First-principles data

| Formula | System | Functional | Remark | Result |
|---|---|---|---|---|
| amorphous In-Zn-O with In:Zn = 1:2 | metal atom (of those within 4 Å) whose 1s level changes most at an O vacancy (charge +2) | r²SCAN ΔSCF | not checked against measurements; a learned potential made the glass; some sites aren't minima in HSE06; some sites include a lasting rearrangement of the glass | scatter (1σ) of the core-level In 3d binding-energy shift (over 9 sites where that is In) 0.20 eV |
| amorphous mixed oxide of indium, gallium and zinc in the atomic proportions 5:1:6 | nearest metal to an H on metal at an O vacancy holding one H (charge -1; with two electrons trapped on metals) | r²SCAN ΔSCF | not checked against measurements; a learned potential made the glass; most sites may ionize in a larger cell; some sites include a lasting rearrangement of the glass; most sites are probably less stable than at charge +1 | scatter (1σ) of the core-level In 3d binding-energy shift (over 8 sites where that is In) 0.23 eV |